YHfRhIr (#216) was studied in r2SCAN meta-GGA, where its unscreened Drude plasma frequency ħω_p equals 5.75 eV, its lowest plasmon excitation energy equals 11.00 eV, its localised surface plasmon Q factor (−ε1/ε2) for 633 nm light equals 0.49, its solar absorptance at zero transmittance equals 41 %, its daylight transmission at 10 nm thickness equals 44 % and its interband ε2 averaged over 800–2500 nm equals 30. Within r2SCAN meta-GGA, Ba7Rh(BO3)6 (#148) is found to have an electron effective mass of 31.00 mₑ.